- Ca2PtZn3Ga4 (space group P-4m2), strontium incorporated on the calcium sublattice (SrCa), on 1 of 8 sublattice sites: r²SCAN (remark: doubtful) average DOS within approximately ±0.4 eV of the Fermi level 0.364 states/eV per atom
- Y3Mn2Ge7 (space group P2/m): LDA average DOS within approximately ±0.4 eV of the Fermi level 0.596 states/eV per atom
- Ru3CuAl8 (space group C2/m): optB86b-vdW average DOS within approximately ±0.4 eV of the Fermi level 0.255 states/eV per atom
- ScTiNi (space group P-62m), Mg substituting for Sc, 1 in 9: r²SCAN average DOS within approximately ±0.4 eV of the Fermi level 0.788 states/eV per atom